DFT results

- Rh_5 adsorbed on TMS-functionalized α-cristobalite SiO2(101) (2.4 O-TMS and 2.4 OH groups per nm²), most stable cluster geometry obtained, surface reaction not included: rev-vdW-DF2 (remark: the same calculation in r2SCAN+rVV10 missed its lab check; may include a change of the surface itself; an atom lies within the surface; rests on an intact structure that is metastable against reacting with the surface) E/atom above the bulk metal 2.69 eV, per-atom atomisation energy of the adsorbed cluster into gas-phase atoms, leaving the clean slab 3.43 eV, reaction energy for dissociation into adsorbed fragments of 3 and 2 atoms 3.38 eV
- Ru2 supported on Si(100)-2×1 saturated with NH2 and H (one of each per dimer, all NH2 on the same side of the row), putative global minimum, including any reaction with the surface: r2SCAN+rVV10 (remark: this method missed its lab check; an atom lies within the surface; it reacts with the surface, and a lower structure may well be missing) E/atom above the bulk metal 1.60 eV, per-atom atomisation energy of the adsorbed cluster into gas-phase atoms, leaving the clean slab 5.07 eV
- a 4-atom Cu cluster on TiN(111), with a full layer of O in the places of the next N, and H on one O in three, lowest form found, unreacted with the surface: RPBE (remark: the same calculation in r2SCAN+rVV10 missed its lab check; an idealized termination) E/atom above the bulk metal 1.46 eV, per-atom atomisation energy of the adsorbed cluster into gas-phase atoms, leaving the clean slab 1.58 eV, reaction energy for dissociation into adsorbed fragments of 2 and 2 atoms 0.80 eV